DFT results

Compound & Space group & Method & Remark & Alloy formation enthalpy from the P-31m parent compounds BaRu2O6 and BaFe2O6 [meV per atom] \\
\hline
BaFeRuO6 & P312 & WC & doubtful: it includes the strain energy of another functional's geometry & -17.03 \\